Simulation summary

[DFT-PBEsol] Ni5V3 [Pbam], Zr at the vanadium position (next to 8 Ni and 4 V), 1 in 12: density of states within about 0.4 eV of the Fermi energy = 1.073 states/eV per atom